Simulation summary

According to r²SCAN, polar orthorhombic (Pca21) ZrO2 with Al on 6.25% of the cation sites and F on 3.12% of the anion sites (stress-free, one quasi-random Zr30Al2O62F2 cell, uniform polarization reversal through the tetragonal structure) (remark: the same calculation in r2SCAN+rVV10 missed its lab check; real films switch at far lower fields) has an E$_{c}$,int from the path's maximum slope, forward direction of 9.6 MV/cm and an intrinsic coercive field from the maximum slope of the switching path, backward of 6.1 MV/cm.
At the LDA level, wurtzite GaN with Zn on 6.25% of the cation sites and compensating vacancies on 2.08% of the N sites (stress-free, one quasi-random Ga45Zn3N47 cell, uniform polarization reversal through the layered hexagonal structure) (remark: the same calculation in r2SCAN+rVV10 missed its lab check; real films switch at far lower fields) shows an E$_{c}$,int from the path's maximum slope, forward direction of 41.8 MV/cm and an intrinsic coercive field from the maximum slope of the switching path, backward of 42.1 MV/cm.